DFT results

When Pd$_{4}$Cu$_{5}$(110) surface [I4/mmm] (22.6 Å film) is calculated with r2SCAN+rVV10, the work function φ is 4.86 eV.